Calculated properties

RPBE ΔSCF on r2SCAN+rVV10 geometries run on bare Cu(111) slab, surface Cu atom (bonded to 9 Cu, and to As of the adsorbate; level with the adsorbate-free surface's top heavy atom) beside intact adsorbed AsCl3, surface coverage 1.14 nm⁻² (remark: its lab check passed, but had no case like this; at best metastable, as a reacted form is lower) finished: binding energy E_b of the copper 2p3/2 level with respect to the Fermi energy after calibration to one experimental line = 933.18 eV, ΔBE(Cu 2p3/2) vs. the substrate peak = 0.37 eV